Computed values

When a boron dopant on an oxygen site (B_O) in periclase (magnesia) is calculated with r2SCAN, the displacement of B from the lattice site in charge state +5 is 1.78 Å.